DFT results

Compound & Space group & Case & Method & Computed bandgap [eV] & measured \\
\hline
Pt2Si3 & No. 194 & (10-10) in-plane biaxial strain of +3%, no out-of-plane cell relaxation & HSE06 & 0.00 & - \\
orthorhombic CsPbBr3 & - & uniaxial strain ε = +2% along [001] & DD-r2SCANH & 4.71 & - \\
Ta3Pb & No. 121 & (110) in-plane biaxial strain of -4.5%, no out-of-plane cell relaxation & r²SCAN & 0.00 & unstrained Ta3Pb (Pm-3n): band gap = 0 eV (a metal, no gap) \\
Na2YAsO4 & No. 10 & - & LDA & 1.50 & - \\
MgZn5Se2Te4 & No. 156 & biaxially strained by -2.4% in the (0001) plane & DD-RSH-CAM & 1.82 & - \\
ordered InTe0.5S0.5 & No. 46 & - & HSE06 & 0.37 & - \\
K4NiO4 & No. 12 & AFM stacking of FM (110) layers & r²SCAN & 0.31 & - \\
Mg3VO4 & No. 65 & - & r²SCAN & 2.04 & - \\